Calculated properties

Compound; Symmetry; Theory; Result
tetragonal AgCr₂O₈Sc; I4̄m2; r2SCAN; "root-mean-square displacement of Ag along one axis at 0 K 0.042 Å; root-mean-square displacement of Sc along one axis at 0 K 0.047 Å; root-mean-square displacement of Cr along one axis at 0 K 0.040 Å; root-mean-square displacement of O along one axis at 0 K 0.066 Å"
monoclinic F₇Rb₃U; Cm; r²SCAN+U; "root-mean-square displacement of Rb along one axis at 0 K 0.053 Å; root-mean-square displacement of U along one axis at 0 K 0.034 Å; root-mean-square displacement of F along one axis at 0 K 0.074 Å"
triclinic AgO₇S₂; P1̄; r2SCAN; "root-mean-square displacement of Ag along one axis at 0 K 0.043 Å; root-mean-square displacement of S along one axis at 0 K 0.049 Å; root-mean-square displacement of O along one axis at 0 K 0.070 Å"
monoclinic IrNaO₆Pr₂; P2₁/c; r2SCAN; "root-mean-square displacement of Na along one axis at 0 K 0.055 Å; root-mean-square displacement of Pr along one axis at 0 K 0.034 Å; root-mean-square displacement of Ir along one axis at 0 K 0.026 Å; root-mean-square displacement of O along one axis at 0 K 0.057 Å"